Calculations on Pd4SiGe3 [I4mm] (-2.4% uniaxial strain along [100]) with PBE+rVV10L yield a density of states within about 0.2 eV of the Fermi energy of 0.274 states/eV per atom, an E_strain of 5.737 meV per atom and a longitudinal stress in uniaxial tension (+) or compression (−) of -5.043 GPa.

Calculations on La2FeGaO6 [R-3] (lattice fixed to that of La2FeAlO6) with LDA+U yield a largest single-site spin moment (m_max) of 4.315 μ_B.

Calculations on Mn2AsCl [P4mm] ((001)-plane biaxial strain: +2.4%, cell clamped out of plane) with rev-vdW-DF2 yield a calculated VBM–CBM gap of 0.00 eV.

Calculations on a free-standing 2D crystal of FeS with optB88-vdW yield a density of states within about 0.2 eV of the Fermi energy of 0.541 states/eV per atom.

With DFT-PBEsol, we obtain for CuPt-ordered GaAlAs2 [R3m] a unit cell dimension a of 4.022 angstrom, a cell parameter along the c axis of 19.70 angstrom, a density ρ of 4.450 g/cm3 and a mean NN distance of 2.461 angstrom.

Calculations on MgGeN2 [P3m1] (ε_biax = -1.5% in the (0001) plane) with MACE-MPA-0+D3(BJ) (machine-learned potential) yield a lowest ω_opt(Γ) (< 0 if imaginary) of 130.7 cm^-1.

Experimentally, Co (Fm-3m) has a saturation moment per atom of 1.7 μB (fcc, bulk phase value). With DFT (LDA), we obtain for Co [Fm-3m] a net magnetization of 1.44 Bohr magnetons per atom.

With DFT-r2SCAN, we obtain for PtNiAl3 [P3m1] (under an applied pressure of 16 GPa) a unit cell dimension a of 3.987 angstrom, a cell parameter along the c axis of 4.922 angstrom, a density ρ of 8.204 g/cm3, a mean NN distance of 2.395 angstrom, a shortest Pt nearest-neighbour distance of 2.429 angstrom and a first-shell Pt bond distance (max.) of 2.765 angstrom.